Within r²SCAN, a Bi-on-Ga substitution (Bi_Ga) in gallium nitride (q = +2) is found to have a distance from Bi to N (the 3 nearest N) of 2.11 Å, a stretching force constant between Bi and N (the 3 nearest N) of 13.5 eV/Å², a distance from Bi to N (the 4th nearest N) of 2.12 Å and a stretching force constant between Bi and N (the 4th nearest N) of 12.5 eV/Å².